| Formula | Space group | Case | Theory | Remark | Result |
|---|---|---|---|---|---|
| Rh (rhodium metal) | Fm3̄m | Rh vacancy pair | r²SCAN | this method missed its lab check on diffusion in compounds, but not in pure metals | activation barrier for hopping 0.94 eV; diffusion activation energy Q (E_f + Em) 4.51 eV; diffusion barrier with the lowest metastable state along the pathway as the energy zero 0.82 eV |
| cubic diamond (carbon) | - | Li diffusing interstitially, path: the lowest for long-range travel, charge +1 | HSE | - | activation barrier for hopping 1.97 eV |
| alpha-aluminum oxide | R3̄c | vacancy-assisted diffusion of substitutional F on O sites, path: the lowest for long-range travel, charge +3 | r²SCAN | the pair may not be bound; not checked against measurements | activation barrier for hopping 1.55 eV |
| NiSi₂ (nickel disilicide) | Fm3̄m | vacancy-assisted diffusion of substitutional B on Si sites, path: the lowest for long-range travel | GGA-PBEsol | not checked against measurements | activation barrier for hopping 1.33 eV; ΔVm (> 0 if the migration barrier rises under compression) -0.8 Å^3; biaxial strain sensitivity of the activation energy for migration, (001) plane, tension positive, signed minimum over orientations 3 meV/%; biaxial strain sensitivity of the activation energy for migration, (001) plane, tension positive, signed maximum over orientations 7 meV/%; (∂Em/∂ε)_min over orientations, uniaxial stress along [100], tension positive 0 meV/%; maximum strain derivative of the migration barrier over orientations, uniaxial stress along [100] (tensile strain positive) 2 meV/% |